1. Li-Ba-Bi compound Li4BaBi2 (#166), (11-20) surface, film 12.1 angstroms in thickness: HSE06 electron affinity 2.9 eV
2. CdCN2 (R-3m), Al substituting for C, 1 in 16: PET-OMat-S (machine-learned potential) substitution energy E_sub 2.2 eV
3. Mg4NiO5 (magnesium nickel oxide) (#12), (100) surface, film 12.8 angstroms in thickness: vdW-DF2 largest local magnetic moment (spin contribution) 1.541 Bohr magnetons
4. Ta3NbP4 (tantalum niobium phosphide) (#44), (100) surface, film 8.2 angstroms in thickness: LDA calculated band-gap energy 0.0 eV
5. alpha-dimagnesium tricarbide: HSE06 calculated band-gap energy 2.4 eV
6. Hf5RhSb2 (I4/mcm), (101) surface, 7.3 Å film: PBEsol work function Φ 3.8 eV
7. CoNiGe (cobalt nickel germanide) (#189), (10-10) surface, film 22.8 angstroms in thickness: r2SCAN work function Φ 4.7 eV
8. CsSbF4 (C2): SevenNet-0+D3(BJ) (machine-learned potential) (remark: without LO-TO splitting) highest optical phonon frequency at Γ 485 cm^-1